{"formula": "ZnPbHg2SeTe3", "sg": "Pmm2", "case": "fixed ZnCdHg2SeTe3 cell", "xc": "HSE06", "remark": "without LO-TO splitting", "maximum zone-center phonon frequency (no LO-TO splitting) [cm-1]": 195}
{"formula": "ZrSi2O6", "sg": "P-31m", "xc": "PBEsol", "remark": "without LO-TO splitting", "maximum zone-center phonon frequency (no LO-TO splitting) [cm-1]": 810}
{"formula": "Mg2Hg5S7", "sg": "R3m", "xc": "r2SCAN", "remark": "without LO-TO splitting", "maximum zone-center phonon frequency (no LO-TO splitting) [cm-1]": 376}
{"formula": "Sr2Mg2SiGe", "sg": "P4mm", "case": "under uniaxial strain of -1.5% in the [110] direction", "xc": "r2SCAN", "remark": "without LO-TO splitting", "maximum zone-center phonon frequency (no LO-TO splitting) [cm-1]": 299}